interfacial diffusion of Cl at the Cu(111)/β-Si3N4(0001) coincidence interface, lattices matched 9:1 by surface cells, in-plane rotation 0°, Si3N4 lattice strained to fit by -0.3% and -0.3% | r2SCAN meta-GGA (remark: this method missed its lab check; an idealized interface) | migration barrier of the pair of substitutional Cl and a vacancy on Cu sites (along [-101]): 1.61 eV | migration barrier of the pair of substitutional Cl and a vacancy on Cu sites (along [1-21]): 1.61 eV
Cl diffusion along the coincidence interface of Cu(111) with two sheets of graphene, matched at 12:13 surface cells, rotated by 16.1°, graphene strained by -1.5% and -1.5% | RPBE+D4 (remark: the same calculation in r2SCAN missed its lab check; an idealized interface) | migration barrier of the pair of substitutional Cl and a vacancy on Cu sites (along [-101]): 0.73 eV | migration barrier of the pair of substitutional Cl and a vacancy on Cu sites (along [1-21]): 0.73 eV | migration barrier of the Cl interstitial or interstitialcy (along [-101]): 0.20 eV | migration barrier of the Cl interstitial or interstitialcy (along [1-21]): 0.20 eV